Ti4SbN2S in P-6m2; r2SCAN+D3(BJ); ΔE_f: -1.54 eV atom⁻¹
tetragonal Al3Ru2Mg in P4/mmm, no. 123; GGA-PBEsol; ΔE_f: -0.50 eV atom⁻¹
orthorhombic ordered Mg0.5Zn0.5Pb3S3Se in Imm2, no. 44; SevenNet-0 (machine-learned potential); ΔE_f: -0.59 eV atom⁻¹
orthorhombic ordered Ba0.25Sr0.75Se0.25Te0.75 in Amm2, no. 38; GGA-PBEsol; ΔE_f: -1.81 eV atom⁻¹
In2Sn5 in Immm; GAM (remark: doubtful: it includes the strain energy of another functional's geometry); ΔE_f: 0.08 eV atom⁻¹
cubic ordered SrMg0.5Zn0.5 in Fm-3m, no. 225; r2SCAN+D3(BJ)-ATM; ΔE_f: -0.06 eV atom⁻¹
TiSn2S4Te2 in Cm; rVV10; ΔE_f: -0.58 eV atom⁻¹
rhombohedral HgAsP in R3m, no. 160; GGA-PBEsol; ΔE_f: 0.09 eV atom⁻¹